Computed values

reaction HCl* → Cl* + H* on Si-terminated tetragonal MoSi2(112) precovered with 8.1 Cl per nm², 1.24 nm² surface supercell by r2SCAN+rVV10//rev-vdW-DF2 (remark: the same calculation in rev-vdW-DF2 missed its lab check on clean surfaces' barriers; the layer has a lower arrangement that the search missed; the surface itself rearranges; counts from the reactant's rearranged layer; the top may be too high, as its layer is in a higher form than the reactant's; may include a further rebuilding of the surface) => apparent activation barrier, referenced to the gas-phase reactant 0.53 eV, transition-state energy relative to that on the clean surface, both referenced to the gas phase 0.58 eV
hcp Ru Σ7 (21-30)[0001] symmetrical tilt grain boundary with Mo impurity, one segregated atom for every 0.61 nm² of boundary by RPBE (remark: only its sign in r2SCAN was checked against measurements; the host has moments that may be an artifact) => Rice-Wang change in cleavage work per impurity atom (negative when embrittling), impurity left in place on cleavage 0.28 eV
Cu2O (Pn-3m), interstitial Au by HSE06 (remark: this charge state isn't settled) => shortest Au–Cu separation, defect charge +1 2.43 Å
amorphous SiO2 surface at a coverage of 4.1 OH per nm², surface O atom (bonded to Si, and to Si of the adsorbate; 0.5 Å below the adsorbate-free surface's top heavy atom; one of 3 alike) beside the adsorbed product of the step O-H* + (O)2SiCl2* → (O)3SiCl* + HCl (earlier: SiCl4 binds at O-H and loses Cl as HCl, then the grafted group loses Cl as HCl to another O-H), coverage 0.69 × 10¹⁴ cm⁻² by PBEsol ΔSCF on r2SCAN+rVV10 geometries (remark: its lab check passed, but had no case like this; one small patch, and a learned potential made the glass; the surface is metastable, as it has a lower form; the product may have lower forms) => O 1s BE (vs. E_vac of the adsorbate-free surface, one-point calibration to experiment) 538.27 eV, ΔE_B(O 1s) relative to the substrate line 0.10 eV
isolated neutral B–Br diatomic system, lowest electronic state found, relative to the separated-atom limit by scalar-relativistic ωB97M-V (remark: not checked against measurements) => interaction energy ΔE_int at 0.4 Å 756.9 eV, interaction energy ΔE_int at 0.45 Å 546.4 eV, interaction energy ΔE_int at 0.5 Å 402.4 eV, interaction energy ΔE_int at 0.6 Å 232.3 eV, interaction energy ΔE_int at 0.7 Å 143.8 eV, interaction energy ΔE_int at 0.8 Å 91.70 eV
single Ag adatom on substrate-free graphene with a Stone-Wales defect by rev-vdW-DF2 on r2SCAN+rVV10 geometries (remark: not checked against measurements; the atom heals the defect) => permeation barrier across the sheet, referenced to the landing site 5.59 eV
GaN in the P63mc structure containing 9.2×10²⁰ selenium impurities per cubic centimeter on 2.08% of the nitrogen lattice positions, periodically doped with neutral impurities, r2SCAN cell parameters from before doping by r²SCAN (remark: not checked against measurements) => mean Δa/a_0 (free cell) 0.648 %, Δc/c upon cell relaxation 0.755 %, basal-plane strain upon cell relaxation 0.594 %, fractional lattice constant change divided by dopant number density 7.08 Å³, calculated energy gap change attributable purely to doping-induced lattice strain -0.136 eV
a-TiO2 with a surface OH coverage of 4.1 per nm², reaction O-[C6H11]* + Ru(EtCp)2 → O-Ru(EtCp)* + [C6H11]EtCp (Ru(EtCp)2 = bis(ethylcyclopentadienyl)ruthenium) at a full inhibitor layer of 3-hexyne (bound by hexyne + H* → C6H11*; 2.7 per nm²), 1.46 nm² surface unit cell by HSE06-D3(BJ)//r2SCAN+rVV10 (remark: not checked against measurements; a higher saddle may lie on the way; an unconfirmed saddle; one patch of a glass that a learned potential made) => TS energy relative to separated reactants 2.73 eV, activation barrier relative to the adsorbed state 3.43 eV
amorphous In-Ga mixed oxide with a molar In-to-Ga ratio of 2:1, O atom (bonded to 3 In; to 2 In and 1 Ga without the defect; 2.82 Å from the defect) at interstitial H (charge -1; as a hydroxyl; nearest metals Ga at 2.4 Å, In at 2.7 Å, In at 2.8 Å, In at 2.8 Å and In at 3.2 Å) by r²SCAN (remark: not checked against measurements; a learned potential made the glass; it may ionize in a larger cell; metals trap two of the electrons, and in HSE06 such forms are almost never as stable as charge +1; without the cell's charged background, about 0.2 eV higher per unit of positive charge; with the core hole its sign may differ) => O 1s binding energy shift in the initial-state approximation, relative to the O mean in the pristine film -0.68 eV, O 1s BE shift (initial state only, same atom, defective minus pristine) -0.67 eV
(2×1) oxygen-covered W(110) surface (½ ML in threefold sites), reaction aniline → C6H6N* + H* (by C-H scission, on the surface's metal atoms), 1.13 nm² surface unit cell by r2SCAN+rVV10 => partial charge of the reacting W atom at the transition state from Bader analysis 0.64 e, partial charge of the reacting C atom at the transition state from Bader analysis -0.22 e, partial charge of the reacting H atom at the transition state from Bader analysis -0.13 e
gas-phase EI fragmentation GeCl2(PH3) + e⁻ → [GeCl(PH3)]⁺ + Cl + 2e⁻ by ωB97M-V//ωB97X-D3(BJ) (remark: not checked against measurements) => thermodynamic threshold energy at 0 K 10.50 eV
(111) surface of β-PbF2, reaction Pb* + 2 F* + Hacac(g) → Pb vacancy + PbF(acac)(g) + HF(g) at a top Pb atom (originally bonded to 7 F), surface unit cell of 1.35 nm² by ωB97M-V//r2SCAN+rVV10 (remark: r2SCAN+rVV10 missed its lab check on which materials etch; the vacancy's form may be peculiar to r2SCAN+rVV10) => overall reaction energy per atom removed 2.47 eV